DFT results

With MACE-MPA-0 (machine-learned potential), we obtain for a neutral Rh vacancy (12-fold site) in YRh3P in I4mm (25-atom cell, from the pure elements) a defect formation energy of 1.76 eV.
With r²SCAN+SOC, we obtain for Pd incorporated on the Si sublattice in Y5Si3 in P63/mcm (1/12 substitution) a density of states N(E) averaged over approximately EF ± 0.4 eV of 0.633 states/eV per atom.
With SCAN+rVV10, we obtain for Cu incorporated on the Mg sublattice in Mg2InCr3S8 in R-3m (1/4 substitution) (remark: not the ground state) a net spin magnetic moment per cell of 17 μ_B and a largest single-site spin moment (m_max) of 2.966 μ_B.
Calculations on Sr2SbBr in I41/amd with r2SCAN yield a harmonic average of the effective mass of holes over crystal directions of 0.472 m₀.
With PBEsol+DMFT, we obtain for Hf incorporated on the Sc sublattice in Sc2ZrCo3 in P4/mmm (1/8 substitution) a largest local d moment surviving at long times in the paramagnet of 0.397 μ_B and a maximum equal-time d-shell moment of 1.474 μ_B.
With PBEsol, we obtain for FeCo2 in P-3m1 an a-axis length of 3.939 Å, a unit-cell edge length c of 4.832 Å, a D_calc of 8.887 g/cm3, an avg. NN distance rNN of 2.400 Å and a shortest interatomic distance d_min of 2.392 Å.
Calculations on Zr2PdSi2 in P4/mbm with r2SCAN yield a density of states N(E) averaged over approximately EF ± 0.4 eV of 0.370 states/eV per atom.
Calculations on Mo incorporated on the Ni sublattice in BaNiO3 in P63mc (1/6 substitution) with PBEsol yield a theoretical max. energy gap near EF of 0.589 eV and a theoretical energy gap between occupied and unoccupied states of 0.589 eV.
Calculations on the (0001) surface of hexagonal K3Bi in P63/mmc (21.7 Å film) with r²SCAN+SOC (remark: doubtful: the gap is so narrow that the bands may be crossed or inverted) yield a theoretical bandgap energy of 0.14 eV.
With r2SCAN, we obtain for HfMn2O3 in P-62c a net spin moment of 1.34 μB/atom.
With MACE-MPA-0 (machine-learned potential), we obtain for Co incorporated on the Zn sublattice in chalcopyrite ZnSiAs2 in I-42d (1/8 substitution) an energy of substitution of 1.10 eV.
With PET-OMat-S (machine-learned potential), we obtain for KNaPdS2 in Cmc21 a bulk modulus of 34 GPa.